crystal & space group & system & theory & remark & oxygen adsorption energy ΔE_ads per adatom (referenced to ½ O2, negative if favorable, without zero-point correction) [eV] \\
\hline
AlRu & Pm-3m & free-standing (110) slab, 1.05 nm thick,, slab of 5 atomic layers, ordered O adlayer (7.9 atoms/nm²) on the top surface & PBEsol on rescaled r²SCAN geometries & not checked against measurements & -3.17 \\
CoSi2 & Fm-3m & free-standing (110) slab, 1.13 nm thick,, slab of 6 atomic layers, ordered O adlayer (5 atoms/nm²) on the top surface & PBEsol on rescaled r²SCAN geometries & not checked against measurements & -3.63 \\
Rh & Fm-3m & free-standing (110) slab, 0.67 nm thick,, slab of 5 atomic layers, ordered O adlayer (9.8 atoms/nm²) on the top surface & RPBE on rescaled r²SCAN geometries & not checked against measurements & -1.22 \\
NiSi & Pnma & free-standing (010) slab, 1.17 nm thick,, slab of 7 atomic layers, ordered O adlayer (3.5 atoms/nm²) on the top surface & PBEsol on rescaled r²SCAN geometries & not checked against measurements & -3.61 \\
TiN & Fm-3m & free-standing (100) slab, 0.64 nm thick,, slab of 3 atomic layers, ordered O adlayer (5.6 atoms/nm²) on the top surface & RPBE on rescaled r²SCAN geometries & not checked against measurements; partly reconstructed from the ideal cut & -2.44 \\
TiSi2 & Fddd & free-standing (001) slab, 0.64 nm thick,, cell axes a, b, c in order of increasing length, atomic layers: 3, adsorbate: ordered atomic O on the top side, areal density: 5.1 atoms/nm² & r2SCAN meta-GGA & not checked against measurements & -3.72 \\
Ir & Fm-3m & free-standing (100) slab, 0.77 nm thick,, slab of 4 atomic layers, ordered O adlayer (6.7 atoms/nm²) on the top surface & PBEsol on rescaled r²SCAN geometries & not checked against measurements & -2.17 \\
NbAs & I41md & free-standing (001) slab, 1.77 nm thick,, asymmetric slab of 12 atomic layers, ordered O adlayer (8.3 atoms/nm²) on the Nb-terminated top surface & RPBE on rescaled r²SCAN geometries & not checked against measurements & -3.71 \\
NiSi2 & Fm-3m & free-standing (111) slab, 0.62 nm thick,, atomic layers: 6, termination: Si on Ni (both surfaces), as-cut outer layer spacing: 0.78 Å, adsorbate: O (ordered, top surface), coverage: 8 atoms/nm² & PBEsol on rescaled r²SCAN geometries & not checked against measurements & -2.43 \\
W & Im-3m & free-standing (110) slab, 0.67 nm thick,, slab of 3 atomic layers, ordered O adlayer (7 atoms/nm²) on the top surface & PBEsol on rescaled r²SCAN geometries & not checked against measurements & -4.32 \\